First-principles data

Calculations on Sc6MgBi2 [P-62m] with r2SCAN yield a N_3d(EF) of Sc in states/(eV·Sc atom) of 1.07, a N_6s(EF) of Bi in states/(eV·Bi atom) of 0.003 and a N_6p(EF) of Bi in states/(eV·Bi atom) of 0.043.
With r2SCAN, we obtain for La6Pd2N [P21/c, monoclinic] a N_5d(EF) of La in states/(eV·La atom) of 1.00, a N_4f(EF) of La in states/(eV·La atom) of 0.089, a N_4d(EF) of Pd in states/(eV·Pd atom) of 0.14 and a N_2p(EF) of N in states/(eV·N atom) of 0.094.
Calculations on ZrCrSi2 [Pbam, orthorhombic] with r2SCAN yield a N_4d(EF) of Zr in states/(eV·Zr atom) of 0.55, a N_3d(EF) of Cr in states/(eV·Cr atom) of 0.80 and a N_3p(EF) of Si in states/(eV·Si atom) of 0.12.
With r2SCAN, we obtain for Nb6WIr [Amm2, orthorhombic] a N_4d(EF) of Nb in states/(eV·Nb atom) of 0.46, a N_5d(EF) of W in states/(eV·W atom) of 0.38 and a N_5d(EF) of Ir in states/(eV·Ir atom) of 0.26.
Calculations on Ti2NbFe [P4/mmm, tetragonal] with r2SCAN yield a N_3d(EF) of Ti in states/(eV·Ti atom) of 0.68, a N_4d(EF) of Nb in states/(eV·Nb atom) of 0.64 and a N_3d(EF) of Fe in states/(eV·Fe atom) of 0.43.
With r2SCAN, we obtain for Ca3Au14Bi [P3m1, trigonal] a N_3d(EF) of Ca in states/(eV·Ca atom) of 0.18, a N_5d(EF) of Au in states/(eV·Au atom) of 0.066, a N_6s(EF) of Bi in states/(eV·Bi atom) of 0.028 and a N_6p(EF) of Bi in states/(eV·Bi atom) of 0.60.
With r2SCAN, we obtain for shandite-type Co3In2S2 a N_3d(EF) of Co in states/(eV·Co atom) of 0.11, a N_5s(EF) of In in states/(eV·In atom) of 0.003, a N_5p(EF) of In in states/(eV·In atom) of 0.022 and a N_3p(EF) of S in states/(eV·S atom) of 0.033.
With r2SCAN+rVV10, we obtain for La6Ru2PdBr3 [C2/m] a N_5d(EF) of La in states/(eV·La atom) of 0.50, a N_4f(EF) of La in states/(eV·La atom) of 0.039, a N_4d(EF) of Ru in states/(eV·Ru atom) of 0.11, a N_4d(EF) of Pd in states/(eV·Pd atom) of 0.025 and a N_4p(EF) of Br in states/(eV·Br atom) of 0.030.
Calculations on La2SnSe [Cmcm, orthorhombic] with r2SCAN+rVV10 yield a N_5d(EF) of La in states/(eV·La atom) of 0.81, a N_4f(EF) of La in states/(eV·La atom) of 0.16, a N_5s(EF) of Sn in states/(eV·Sn atom) of 0.007, a N_5p(EF) of Sn in states/(eV·Sn atom) of 0.23 and a N_4p(EF) of Se in states/(eV·Se atom) of 0.074.
Calculations on CuAu5 [P4/mmm] with r2SCAN yield a N_3d(EF) of Cu in states/(eV·Cu atom) of 0.11 and a N_5d(EF) of Au in states/(eV·Au atom) of 0.087.
Calculations on V13Fe2 [P-1, triclinic] with r2SCAN yield a N_3d(EF) of V in states/(eV·V atom) of 0.90 and a N_3d(EF) of Fe in states/(eV·Fe atom) of 0.39.
With r2SCAN, we obtain for ZrTi2InN [P4/mmm, tetragonal] a N_4d(EF) of Zr in states/(eV·Zr atom) of 0.49, a N_3d(EF) of Ti in states/(eV·Ti atom) of 0.73, a N_5s(EF) of In in states/(eV·In atom) of 0.004, a N_5p(EF) of In in states/(eV·In atom) of 0.082 and a N_2p(EF) of N in states/(eV·N atom) of 0.056.
Calculations on MgCo4Ga5 [P4/mmm, tetragonal] with r2SCAN yield a N_3d(EF) of Co in states/(eV·Co atom) of 0.61, a N_4s(EF) of Ga in states/(eV·Ga atom) of 0.040 and a N_4p(EF) of Ga in states/(eV·Ga atom) of 0.18.
Calculations on NbPt8Ga2 [C2/m] with r2SCAN yield a N_4d(EF) of Nb in states/(eV·Nb atom) of 0.73, a N_5d(EF) of Pt in states/(eV·Pt atom) of 0.70, a N_4s(EF) of Ga in states/(eV·Ga atom) of 0.091 and a N_4p(EF) of Ga in states/(eV·Ga atom) of 0.26.
With r2SCAN, we obtain for SrFePu2N4 [Cmcm, orthorhombic] a N_4d(EF) of Sr in states/(eV·Sr atom) of 0.089, a N_3d(EF) of Fe in states/(eV·Fe atom) of 0.39, a N_6d(EF) of Pu in states/(eV·Pu atom) of 0.097, a N_5f(EF) of Pu in states/(eV·Pu atom) of 0.95 and a N_2p(EF) of N in states/(eV·N atom) of 0.062.
Calculations on Ni2Pd3Pt2 [C2/m] with r2SCAN yield a N_3d(EF) of Ni in states/(eV·Ni atom) of 0.82, a N_4d(EF) of Pd in states/(eV·Pd atom) of 0.68 and a N_5d(EF) of Pt in states/(eV·Pt atom) of 0.72.
Calculations on HfMoCo4 [F-43m, cubic] with r2SCAN yield a N_5d(EF) of Hf in states/(eV·Hf atom) of 0.31, a N_4d(EF) of Mo in states/(eV·Mo atom) of 1.13 and a N_3d(EF) of Co in states/(eV·Co atom) of 0.93.
With r2SCAN, we obtain for Ti2MnCoPt2Al2 [P-4m2] a N_3d(EF) of Ti in states/(eV·Ti atom) of 0.24, a N_3d(EF) of Mn in states/(eV·Mn atom) of 0.10, a N_3d(EF) of Co in states/(eV·Co atom) of 0.060, a N_5d(EF) of Pt in states/(eV·Pt atom) of 0.12 and a N_3p(EF) of Al in states/(eV·Al atom) of 0.070.
With r2SCAN, we obtain for La12Co5Ga [C2/m] a N_5d(EF) of La in states/(eV·La atom) of 0.62, a N_4f(EF) of La in states/(eV·La atom) of 0.070, a N_3d(EF) of Co in states/(eV·Co atom) of 0.41, a N_4s(EF) of Ga in states/(eV·Ga atom) of 0.026 and a N_4p(EF) of Ga in states/(eV·Ga atom) of 0.59.
Calculations on Sc3Pd2Au2 [C2/m] with r2SCAN yield a N_3d(EF) of Sc in states/(eV·Sc atom) of 0.94, a N_4d(EF) of Pd in states/(eV·Pd atom) of 0.15 and a N_5d(EF) of Au in states/(eV·Au atom) of 0.096.
Calculations on Pd3In2Se2 [R-3m, rhombohedral] with r2SCAN yield a N_4d(EF) of Pd in states/(eV·Pd atom) of 0.40, a N_5s(EF) of In in states/(eV·In atom) of 0.15, a N_5p(EF) of In in states/(eV·In atom) of 0.17 and a N_4p(EF) of Se in states/(eV·Se atom) of 0.46.
With r2SCAN, we obtain for CoInCrS3 [P21/m, monoclinic] a N_3d(EF) of Co in states/(eV·Co atom) of 0.30, a N_5s(EF) of In in states/(eV·In atom) of 0.032, a N_5p(EF) of In in states/(eV·In atom) of 0.016, a N_3d(EF) of Cr in states/(eV·Cr atom) of 0.068 and a N_3p(EF) of S in states/(eV·S atom) of 0.13.
With r2SCAN, we obtain for Pt2As [P63/mmc, hexagonal] a N_5d(EF) of Pt in states/(eV·Pt atom) of 0.19, a N_4s(EF) of As in states/(eV·As atom) of 0.048 and a N_4p(EF) of As in states/(eV·As atom) of 0.36.
With r2SCAN, we obtain for Mg3In4Sn2 [C2/c] a N_5s(EF) of In in states/(eV·In atom) of 0.12, a N_5p(EF) of In in states/(eV·In atom) of 0.35, a N_5s(EF) of Sn in states/(eV·Sn atom) of 0.083 and a N_5p(EF) of Sn in states/(eV·Sn atom) of 0.43.